| formula | symmetry | method | wavelength (dip in reflectance) [nm] | reflectance (dip in reflectance) [%] |
|---|---|---|---|---|
| Sr2PdSn6 | P-3m1 | r2SCAN meta-GGA | 670 | 60 |
| V5Mo4Zn | P4/mmm | r2SCAN meta-GGA | 410 | 55 |